{"compound": "polar orthorhombic (Pca21) ZrO2 with Ga on 3.12% of the cation sites and Ta on 3.12% of the cation sites", "system": "stress-free, one quasi-random Zr30GaTaO64 cell, uniform polarization reversal through the tetragonal structure", "method": "r2SCAN+rVV10", "remark": "this method missed its lab check; real films switch at far lower fields", "intrinsic coercive field from the path's steepest slope (forward) [MV/cm]": 7.4, "intrinsic coercive field from the path's steepest slope (backward) [MV/cm]": 8.6}
{"compound": "amorphous InGaZnO4 (cooled at 270 K/ps)", "system": "O atom (bonded to 1 Ga and 2 Zn at 1.87 to 1.92 Å), defect-free, quenched sample 8", "method": "r2SCAN", "remark": "such values missed their lab check; a learned potential made the glass", "quadrupole coupling C_Q of ¹⁷O [MHz]": 3.32, "field-gradient asymmetry η": 0.15}
{"compound": "rutile GeO₂", "space_group": "P4₂/mnm", "system": "N dopant on an O site, charge +2, spin 1/2, about C1 symmetry, nucleus: Ge with 5 O at 1.76 to 2.18 Å and 1 N at 1.86 Å, 1.86 Å from the atom with the most spin", "method": "r2SCAN on HSE06 geometries", "remark": "this charge is never the stable one; the sign means little, as η is near 1", "quadrupole coupling eQVzz/h of ⁷³Ge [MHz]": 32.2}
{"compound": "clean Ru(0001) vs. amorphous SiO₂ with 4.1 OH/nm²", "system": "initial uptake of MoCl5 after the inhibitor (dimethylamino)trimethylsilane (100 Pa; a full layer wherever it stays), precursor partial pressure 10 Pa", "method": "transition-state theory on r2SCAN+rVV10 (no better than guessing on published processes)", "remark": "this method missed its lab check on sticking probabilities; first steps on ideal surfaces, not a film's selectivity; one patch of a glass that a learned potential made; the slab has a lower form; this approach missed its lab check on selectivity; uptake on Ru(0001) may be too high", "log10 of the uptake rate on Ru(0001) over that on SiO2 (250 °C)": 16.2}
{"compound": "bare Ru(0001) slab", "system": "bis(ethylcyclopentadienyl)ruthenium adsorbed on a full inhibitor layer of butanal (bound by butanal → C4H7O* + ½ H2; 3.8 per nm²), A = 1.57 nm², P = 10 Pa", "method": "transition-state theory on r2SCAN+rVV10", "remark": "not checked against measurements; with estimated vibrations", "log10 of the equilibrium fractional coverage by the intact molecule, ignoring reactions (250 °C)": -7.3}
{"compound": "N dangling bond (backed by two Si) with O in place of the N near the interface of Si4O5N2 on Si(001)", "system": "4.5 Å deep in a-Si₄O₅N₂, measured from interface 2", "method": "HSE06", "remark": "one site in one model; not checked against measurements", "passivation reaction energy (negative if exothermic) exchanging atoms with O2 molecules and N2 molecules (Fermi level at mid-gap of Si) [eV]": -4.25}
{"compound": "Zn/Nb co-substituted GaN in the layered hexagonal phase, kept flat, with cation-site fractions of 25% and 12.5%, respectively", "system": "zero external stress, random alloy modelled by one Ga₃₀Zn₁₂Nb₆N₄₈ SQS", "method": "HSE06 on r2SCAN+rVV10 geometries", "remark": "not checked against measurements", "energy relative to the wurtzite phase [meV per formula unit]": 280.1}
{"compound": "bare W(110)", "system": "reaction HfCl4 → HfCl3* + Cl* at a full inhibitor layer of 1-hexene (bound by BuCHCH2 → C6H11* + ½ H2; 3.4 per nm²), less one molecule per cell,, 1.48 nm² cell, gas at 10 Pa", "method": "transition-state theory on r2SCAN+rVV10", "remark": "not checked against measurements; from a constrained structure, not a true saddle; the inhibitors move aside, over an unknown barrier; the product can fall back, so it assumes a further step that takes 1 s; the top may be a constrained point on the way into the layer; with estimated vibrations", "log10 of the net rate per site in s⁻¹, ignoring competing reactions (150 °C)": 3.2, "log10 of the net rate per site in s⁻¹, ignoring competing reactions (250 °C)": -0.1, "log10 of the net rate per site in s⁻¹, ignoring competing reactions (350 °C)": -2.3}
{"compound": "zinc- and titanium-codoped wurtzite AlN, with 8.33% and 8.33% of cation sites occupied, respectively", "system": "(0001) film, +3% biaxial strain, one Al₄₀Zn₄Ti₄N₄₈ SQS, single-domain", "method": "r2SCAN+rVV10", "remark": "not checked against measurements", "elastic constant C11 [GPa]": 326, "elastic constant C12 [GPa]": 107, "elastic constant C13 [GPa]": 112, "elastic constant C33 [GPa]": 243, "elastic constant C44 [GPa]": 121}
{"compound": "2H-WS₂", "space_group": "P6₃/mmc", "system": "Pb dopant on a W site, dopant-favourable growth limit, (Δμ_Pb, Δμ_W) = (-1.34, -2.74) eV with respect to the elements", "method": "r2SCAN+rVV10 with HSE06 band edges", "remark": "a lower state may be missing; not checked against measurements", "formation energy with Fermi level at valence band top (charge +1) [eV]": 5.55, "formation energy with Fermi level at valence band top (charge 0) [eV]": 5.51}
{"compound": "dissociation of W(CO)₄(PH₃)⁺ into W(CO)₄ and PH₃⁺ in the gas phase", "method": "ωB97M-V//ωB97X-D3(BJ)", "remark": "not checked against measurements; far from the other functionals", "dissociation energy at 0 K [eV]": 4.05}
{"compound": "gaseous Mo(NCMe)⁻", "system": "sextet, anion of: (acetonitrile)molybdenum", "method": "B2GP-PLYP-D3(BJ)//ωB97X-D3(BJ)", "remark": "the quartet is spin-contaminated, so the true gap may differ much; a ground state's spin is unsure", "electronic energy of the quartet relative to the sextet [eV]": 0.01}